First-principles data

| compound | case | method | remark | result |
|---|---|---|---|---|
| zinc-assisted abstraction MoCl5* + Zn* → MoCl4* + ZnCl* on Mo(110) precovered with 14.3 Zn per nm² | 1.12 nm² cell | harmonic transition-state theory on optB88-vdW//rev-vdW-DF2 | the same calculation in rev-vdW-DF2 missed its lab check on clean surfaces' barriers; close to its periodic image, so may depend on the cell's size; the path may rise further; only an estimate, as no saddle converged; may be too fast, as any rise to the separated fragments isn't counted | log10 of the forward rate constant in s⁻¹ (200 °C, per site at unit coverages) 9.9; log10 of the forward rate constant in s⁻¹ (300 °C, per site at unit coverages) 10.2; log10 of the forward rate constant in s⁻¹ (400 °C, per site at unit coverages) 10.5 |
| surface reaction CH2CH(CH2)O_ads → CH2CH(CH)O_ads + H_ads on single-crystal Rh(100) | - | harmonic transition-state theory on optB88-vdW//rev-vdW-DF2 | the same calculation in rev-vdW-DF2 missed its lab check on barriers | log10 of the forward rate constant in s⁻¹ (200 °C) 6.2; log10 of the forward rate constant in s⁻¹ (300 °C) 7.4; log10 of the forward rate constant in s⁻¹ (400 °C) 8.3; log10 of the backward rate constant in s⁻¹ (300 °C, per site at unit coverages) 7.8 |
| elementary step CH3CH2I* → CH2CH2I* + H* on F-covered Ru(0001) with 11.8 preadsorbed F atoms per nm² | 1.02 nm² cell | harmonic transition-state theory on rev-vdW-DF2 | this method missed its lab check on clean surfaces' barriers; the barrier may be far too high, as the path may not begin at the reactant's lowest pose | log10 of the forward rate constant in s⁻¹ (200 °C) -6.4; log10 of the forward rate constant in s⁻¹ (300 °C) -3.2; log10 of the forward rate constant in s⁻¹ (400 °C) -1.0; log10 of the backward rate constant in s⁻¹ (300 °C, per site at unit coverages) 12.0; log10 of the reaction probability per collision from the gas (300 °C, if the layer doesn't block it) -8.6 |
| the reaction CH3CH2OH* → CH3CH2O* + H* on Ir(111) precovered with 3.1 acac per nm² | 1.61 nm² cell, acac: acetylacetonate | harmonic transition-state theory on RPBE//rev-vdW-DF2 | the layer has a lower arrangement that the search missed; the layer rearranges into a lower form than its reference; the search may have missed a lower arrangement of the layer; the reactant is unbound in this method, so this means little | log10 of the forward rate constant in s⁻¹ (200 °C) 6.4; log10 of the forward rate constant in s⁻¹ (300 °C) 7.6; log10 of the forward rate constant in s⁻¹ (400 °C) 8.5 |
| reaction Ru(EtCp)2* → Ru(EtCp)* + (EtCp)* on Al-terminated RuAl(100) precovered with 4.3 C2H5 per nm² | 1.61 nm² cell | harmonic transition-state theory on optB88-vdW//rev-vdW-DF2 | the same calculation in rev-vdW-DF2 missed its lab check on clean surfaces' barriers; the saddle has no imaginary mode on a rigid slab; DFT didn't follow the whole path; may be too fast, as any rise to the separated fragments isn't counted | log10 of the forward rate constant in s⁻¹ (200 °C) -14.9; log10 of the forward rate constant in s⁻¹ (300 °C) -10.0; log10 of the forward rate constant in s⁻¹ (400 °C) -6.6; log10 of the reaction probability per collision from the gas (300 °C, if the layer doesn't block it) -20.9 |
| CNH* → CN* + H* step on a θ-CuAl2(101) slab with mixed Al/Cu termination | - | harmonic transition-state theory on optB88-vdW//rev-vdW-DF2 | the same calculation in rev-vdW-DF2 missed its lab check on barriers; a much lower path may exist | log10 of the forward rate constant in s⁻¹ (200 °C) 3.1; log10 of the forward rate constant in s⁻¹ (300 °C) 5.2; log10 of the forward rate constant in s⁻¹ (400 °C) 6.6; log10 of the backward rate constant in s⁻¹ (300 °C, per site at unit coverages) 2.9 |
| F atom transfer from adsorbed AlHF2 to the Al-terminated NiAl(100) surface, leaving AlHF* | - | harmonic transition-state theory on rev-vdW-DF2 | this method missed its lab check on barriers | log10 of the forward rate constant in s⁻¹ (200 °C) 8.2; log10 of the forward rate constant in s⁻¹ (300 °C) 9.1; log10 of the forward rate constant in s⁻¹ (400 °C) 9.7; log10 of the backward rate constant in s⁻¹ (300 °C, per site at unit coverages) 7.5; log10 of the reaction probability per collision from the gas (300 °C) 0.0 |
| HCN* → CN* + H* step on Al-terminated D0₂₃-ZrAl3(110) | - | harmonic transition-state theory on rev-vdW-DF2 | this method missed its lab check on barriers | log10 of the forward rate constant in s⁻¹ (200 °C) 3.1; log10 of the forward rate constant in s⁻¹ (300 °C) 5.0; log10 of the forward rate constant in s⁻¹ (400 °C) 6.3; log10 of the backward rate constant in s⁻¹ (300 °C, per site at unit coverages) 6.2; log10 of the reaction probability per collision from the gas (300 °C) 0.0 |